Simulation summary

NaCrN2 (I-42d)
functional: r2SCAN+rVV10
formation energy from the elements: -0.52 eV/atom

PtIn (P213)
functional: r2SCAN meta-GGA
density: 14.32 g/cm³
E_hull (compound itself excluded from the hull): 98 meV atom⁻¹
energy of cohesion: 4.57 eV/atom
DOS(EF): 0.28 per eV per atom

Tl2BiInO4 (C2/c)
functional: r2SCAN meta-GGA
V/N: 19.6 Å³ per atom

KNaW4O12 (P4/mmm)
functional: r2SCAN meta-GGA
formation energy from the elements: -2.34 eV/atom